DFT results

## thermal ALD of PtSi on Si-terminated PtSi(011) (axes b < a < c) from Pt(CH3)2(cod), then SiH4, then H2, doses: 10 Pa for 2 s then 100 Pa for 10 s then 100 Pa for 10 s, with 5 s purges, cod: 1,5-cyclooctadiene
a mean-field microkinetic model on RPBE//rev-vdW-DF2 (worse than guessing on published processes) results
remark: this model missed its lab check; growth from the precursor alone may be false; the model has no sink for the precursor's carbon, so any that stays limits growth; saturation is unsure, as dense layers rebuild the surface; no growth of PtSi, with solid SiC favoured; that may be false, as this functional puts deposition too far uphill
net growth per cycle (GPC) of Pt at 100 °C: 0.00 atoms/nm²
net growth per cycle (GPC) of Si at 100 °C: 0.00 atoms/nm²
net growth per cycle (GPC) of Pt at 400 °C: 0.00 atoms/nm²
net growth per cycle (GPC) of Si at 400 °C: 0.00 atoms/nm²